Within optB88-vdW//rev-vdW-DF2, adsorbed CO₂ on Si-terminated Mo₃Si(110) (remark: the same calculation in rev-vdW-DF2 missed its lab check on binding energies) is found to have a Gibbs free energy change on adsorption (harmonic) at 200 °C and 10 Pa of 0.74 eV, a Gibbs free energy change on adsorption (harmonic) at 300 °C and 10 Pa of 1.00 eV and a Gibbs free energy change on adsorption (harmonic) at 400 °C and 10 Pa of 1.24 eV.